DFT results

According to r²SCAN, an O atom (bonded to 4 In; 3.95 Å from the defect) at an O vacancy holding one H (charge -1; as H on metal; the missing O was bonded to 2 In, 1 Ga and 1 Zn; nearest metals Ga at 2.1 Å, In at 2.1 Å, Zn at 2.5 Å, In at 2.5 Å and In at 3.6 Å) in amorphous indium gallium zinc oxide with an atomic ratio of In:Ga:Zn = 3:2:1 (remark: not checked against measurements; a learned potential made the glass; metals trap two of the electrons, and in HSE06 such forms are almost never as stable as charge +1; includes a lasting rearrangement of the glass; without the cell's charged background, about 0.2 eV higher per unit of positive charge; with the core hole its sign may differ) has an initial-state chemical shift of the O 1s binding energy from its mean in the defect-free film of -0.25 eV and a ΔE_B(O 1s, initial state) with respect to the same site in the defect-free cell of 0.06 eV.

According to r²SCAN, an O atom (bonded to 2 In, 1 Ga and 1 Zn; 2.67 Å from the defect) at interstitial H (charge -1; as a hydroxyl; nearest metals Ga at 2.1 Å, Ga at 2.3 Å, In at 2.4 Å, Zn at 2.7 Å and Zn at 3.2 Å) in amorphous indium gallium zinc oxide with an atomic ratio of In:Ga:Zn = 2:3:1 (remark: not checked against measurements; a learned potential made the glass; the structure isn't a minimum in HSE06; metals trap two of the electrons, and in HSE06 such forms are almost never as stable as charge +1; without the cell's charged background, about 0.2 eV higher per unit of positive charge; with the core hole its sign may differ) has an initial-state chemical shift of the O 1s binding energy from its mean in the defect-free film of 0.03 eV and a ΔE_B(O 1s, initial state) with respect to the same site in the defect-free cell of 0.04 eV.

At the r²SCAN level, an O atom (bonded to 3 In; 3.05 Å from the defect) at an O vacancy (charge 0; the missing O was bonded to 3 In; nearest metals In at 1.7 Å, In at 2.1 Å, In at 2.5 Å, In at 3.1 Å and In at 3.1 Å) in amorphous indium gallium zinc oxide with an atomic ratio of In:Ga:Zn = 4:1:1 (remark: not checked against measurements; a learned potential made the glass; it may ionize in a larger cell; with the core hole its sign may differ) shows an initial-state chemical shift of the O 1s binding energy from its mean in the defect-free film of -0.40 eV and a ΔE_B(O 1s, initial state) with respect to the same site in the defect-free cell of -0.05 eV.

At the r²SCAN level, an O atom (bonded to 1 In and 2 Ga; 3.91 Å from the defect) at interstitial H (charge +1; as a hydroxyl; nearest metals Ga at 2.5 Å, In at 2.6 Å, Ga at 2.6 Å, Ga at 2.7 Å and In at 2.8 Å) in amorphous In-Ga oxide (In:Ga = 1:5) (remark: not checked against measurements; a learned potential made the glass; without the cell's charged background, about 0.2 eV higher per unit of positive charge; with the core hole its sign may differ) shows an initial-state chemical shift of the O 1s binding energy from its mean in the defect-free film of 0.29 eV and a ΔE_B(O 1s, initial state) with respect to the same site in the defect-free cell of 0.07 eV.

According to r²SCAN, an O atom (bonded to 3 Ga; 3.89 Å from the defect) at interstitial H (charge -1; as H on metal; nearest metals Ga at 1.7 Å, Ga at 1.9 Å, Ga at 2.8 Å, Ga at 3.2 Å and Ga at 3.3 Å) in amorphous Ga2O3 (a-Ga2O3) (remark: not checked against measurements; a learned potential made the glass; usually not the lowest form at this charge; without the cell's charged background, about 0.2 eV higher per unit of positive charge; with the core hole its sign may differ) has an initial-state chemical shift of the O 1s binding energy from its mean in the defect-free film of 0.42 eV and a ΔE_B(O 1s, initial state) with respect to the same site in the defect-free cell of -0.08 eV.

At the r²SCAN level, an O atom (bonded to 3 Ga; 2.75 Å from the defect) at an O vacancy holding one H (charge -1; as H on metal; the missing O was bonded to 2 In and 1 Ga; nearest metals Ga at 1.6 Å, In at 2.4 Å, In at 2.5 Å, Ga at 3.2 Å and Ga at 3.4 Å) in amorphous InGaO_x (In/Ga = 1/2) (remark: not checked against measurements; a learned potential made the glass; metals trap two of the electrons, and in HSE06 such forms are almost never as stable as charge +1; includes a lasting rearrangement of the glass; without the cell's charged background, about 0.2 eV higher per unit of positive charge; with the core hole its sign may differ) shows an initial-state chemical shift of the O 1s binding energy from its mean in the defect-free film of 0.73 eV and a ΔE_B(O 1s, initial state) with respect to the same site in the defect-free cell of 0.08 eV.

According to r²SCAN, an O atom (bonded to 2 Ga and 2 Zn; 3.67 Å from the defect) at interstitial H (charge +1; as a hydroxyl; nearest metals Ga at 2.4 Å, Zn at 2.5 Å, In at 2.9 Å, Zn at 3.0 Å and Ga at 3.3 Å) in amorphous InGaZnO4 (cooled at 3 K/ps) (remark: not checked against measurements; a learned potential made the glass; without the cell's charged background, about 0.2 eV higher per unit of positive charge; with the core hole its sign may differ) has an initial-state chemical shift of the O 1s binding energy from its mean in the defect-free film of 0.12 eV and a ΔE_B(O 1s, initial state) with respect to the same site in the defect-free cell of 0.09 eV.

According to r²SCAN, an O atom (bonded to 4 Zn; 3.14 Å from the defect) at an O vacancy (charge +2; the missing O was bonded to 1 Ga and 3 Zn; nearest metals Ga at 2.1 Å, Zn at 2.4 Å, Zn at 2.4 Å, Zn at 2.6 Å and Zn at 3.3 Å) in amorphous GaZnO_x (Ga/Zn = 1/2) (remark: not checked against measurements; a learned potential made the glass; includes a lasting rearrangement of the glass; without the cell's charged background, about 0.2 eV higher per unit of positive charge; with the core hole its sign may differ) has an initial-state chemical shift of the O 1s binding energy from its mean in the defect-free film of 0.04 eV and a ΔE_B(O 1s, initial state) with respect to the same site in the defect-free cell of 0.10 eV.

At the r²SCAN level, an O atom (neighbours Zn at 2.02 Å (which has 4 O), Zn at 2.02 Å (4 O), Zn at 2.05 Å (4 O), In at 2.15 Å (5 O); 1.66 Å from the defect) at an O vacancy (charge +2; the missing O was bonded to 1 In and 3 Zn; nearest metals Zn at 1.8 Å, In at 2.5 Å, Zn at 2.5 Å, Zn at 2.6 Å and In at 3.3 Å) in amorphous In-Zn oxide (In:Zn = 1:2) (remark: not checked against measurements; a learned potential made the glass; includes a lasting rearrangement of the glass; without the cell's charged background, about 0.2 eV higher per unit of positive charge; with the core hole its sign may differ) shows an initial-state chemical shift of the O 1s binding energy from its mean in the defect-free film of 0.68 eV and a ΔE_B(O 1s, initial state) with respect to the same site in the defect-free cell of 0.81 eV.